[harmonic transition-state theory on r2SCAN+rVV10//rev-vdW-DF2] elementary step MoO2Cl2* → MoO2Cl* + Cl* on H-covered Mo(110) with 5.3 preadsorbed H atoms per nm², 1.12 nm² cell (remark: the same calculation in rev-vdW-DF2 missed its lab check on clean surfaces' barriers; may be too fast, as any rise to the separated fragments isn't counted): log10 of the reactive uptake coefficient at 300 °C, excluding site blocking by the layer = 0.0
[harmonic transition-state theory on rev-vdW-DF2] reaction Ru(EtCp)(dmpd)* → Ru(dmpd)* + (EtCp)* on Ru(0001) precovered with 0.6 (EtCp) per nm², 1.59 nm² cell, dmpd: 2,4-dimethylpentadienyl (remark: this method missed its lab check on clean surfaces' barriers; any barrier to entering the layer is left out; DFT didn't follow the whole path; the saddle is mainly another motion than the bond's breaking; may be too fast, as any rise to the separated fragments isn't counted): log10 of the reactive uptake coefficient at 300 °C, excluding site blocking by the layer = -2.3